Simulation summary

1. amorphous InGaZnO4 (cooled at 3 K/ps), O atom (neighbours Zn at 2.04 Å (which has 4 O), Zn at 2.07 Å (5 O), In at 2.13 Å (5 O), In at 2.13 Å (6 O); 2.55 Å from the defect) at interstitial H (charge 0; as H on metal; nearest metals Zn at 1.7 Å, In at 2.4 Å, Ga at 2.5 Å, Ga at 2.6 Å and In at 3.0 Å): HSE06 on r²SCAN geometries (remark: a learned potential made the glass; this form is never the stable one in HSE06) isotropic ¹⁷O hyperfine coupling -16.7 MHz, principal ¹⁷O hyperfine value (smallest in size) -7.9 MHz, principal ¹⁷O hyperfine value (middle in size) -8.0 MHz, principal ¹⁷O hyperfine value (largest in size) -34.2 MHz